DFT results

formula; symmetry; method; density of states within about 0.4 eV of the Fermi level [states/eV per atom]
TiNb5N6; Cmmm; SCAN; 0.450